[r2SCAN+rVV10] clean (-111)-oriented slab of monoclinic ZrO2, ligand transfer O* + COF2 → O-COF* + F*, which hands F to a top Zr atom (originally bonded to 6 O), 1.33 nm² cell (remark: the saddle covers only a later part of the step): F-Zr separation at the saddle point (bond formed in the reaction) = 3.47 Å, C-O separation at the saddle point (bond formed in the reaction) = 1.34 Å, C-F separation at the saddle point (bond broken in the reaction) = 1.54 Å, lower bound on ν‡, the imaginary frequency at the saddle point = 104 cm-1